crystal; space group; system; theory; remark; result
Cu6La2Sr; P6/mmm; -; r2SCAN+SOC; -; theoretical bandgap energy 0.00 eV
CoIn2NiSb2; R3m; -; r2SCAN; -; "length of lattice vector a 4.364 Å; unit cell dimension c 21.42 Å; density ρ 8.331 g/cm³; nearest-neighbor distance averaged over all atoms 2.658 Å; closest atom–atom distance 2.643 Å"
Mn2O8WZr; Cmmm; -; r2SCAN; not the ground state; average volume per atom 11.5 Å3/atom
Ga8S3Se3Te2; P1; point defect V(Te) (q = 0) (site 2 of 2), relative to the pure elements, supercell of 32 atoms; vdW-DF-C09; doubtful: it includes the strain energy of another functional's geometry; E_form 1.37 eV
Ga6ScY2(10-10) surface; P6/mmm; 6.3 Å thick film; LDA; doubtful: it includes the strain energy of another functional's geometry; surface formation energy 1.42 J/m²
Cu3In4Ni5; P2/m; point defect Ge(In) (next to 3 Cu and 7 Ni), site fraction 1/8; PBEsol; -; substitution energy E_sub -0.84 eV
RhScSi3(100) surface; Cmmm; 3.9 Å thick film; PET-OMAD-S (machine-learned potential); -; surface formation energy 1.55 J/m²
As4GaIn4Sb(100) surface; I-4m2; 4.3 Å thick film; PBEsol; -; ionization potential 4.76 eV
Ti6Ir5; Cmmm; -; OFR2; -; near-Fermi-level density of states (DOS, window half-width ≈ 0.4 eV) 0.878 states/eV per atom
AuGa2Sc3(110) surface; P4/mmm; 7.2 Å thick film; LDA; doubtful; near-Fermi-level density of states (DOS, window half-width ≈ 0.2 eV) 0.957 states/eV per atom
LiNaO6Ru2; C2; -; RPA@r2SCAN; doubtful: the cell and its end members may not have kept one structure; ΔE_mix vs. C2/m LiRuO3 and C2/m NaRuO3 22.43 meV per atom
Ag2SiTe3(010) surface; Cmc21; 7.6 Å thick film; r2SCAN+D3(BJ)+SOC; doubtful: it includes the strain energy of another functional's geometry; surface formation energy 0.28 J/m²
AuPdScZn(110) surface; F-43m; 9.0 Å thick film; r2SCAN+D3(BJ); -; work function 4.13 eV
scheelite-type lutetium orthovanadate; -; point defect Er(V), site fraction 1/4; TM; -; "total spin magnetic moment of the cell 3.03 μ_B; largest local magnetic moment (spin contribution) 3.082 μ_B"
titanium monotelluride; P4/nmm; freestanding sheet, 4L; r2SCAN+D3(BJ); -; near-Fermi-level density of states (DOS, window half-width ≈ 0.2 eV) 0.684 states/eV per atom
Al3Cu2Hf3Rh; P31m; point defect Fe(Rh), site fraction 1/6; r2SCAN+rVV10; -; near-Fermi-level density of states (DOS, window half-width ≈ 0.4 eV) 0.597 states/eV per atom
WMo3S8; P-6m2; neutral Mo vacancy (site 2 of 2), 48-atom cell, from the pure elements; r2SCAN+rVV10; doubtful: it includes the strain energy of another functional's geometry; E_form 7.11 eV
MoSe8Ta2W; P3m1; point defect S(Se) (site 1 of 8), site fraction 1/24; HSE06+D3(BJ); -; near-Fermi-level density of states (DOS, window half-width ≈ 0.4 eV) 0.286 states/eV per atom
barytocalcite BaC2CaO6(010) surface; -; 5.2 Å thick film; HISS; -; ionization potential 7.94 eV
Ge9SiSn6; Cm; point defect Sn(i) (q = 0), periodic cell with 32 atoms; r2SCAN; -; largest displacement of a host atom 2.622 Å
Mg2Nb2O7; C2/m; (110) surface, 15.5 Å film; HSEsol; -; electron affinity (EA) 3.75 eV
Ta3WTi2C6; P-1; neutral C vacancy (next to 3 Ta and 3 Ti), 24-atom cell; r2SCAN; -; "average outward displacement of the defect's nearest neighbors 0.065 Å; largest displacement of a host atom 0.095 Å"
CrB-type nickel monoboride; -; point defect C(B), C doping level: 25%; vdW-DF; -; near-Fermi-level density of states (DOS, window half-width ≈ 0.4 eV) 0.435 states/eV per atom
In3Se2(100) surface; Fdd2; 9.1 Å thick film; HSE06; -; near-Fermi-level density of states (DOS, window half-width ≈ 0.2 eV) 0.307 states/eV per atom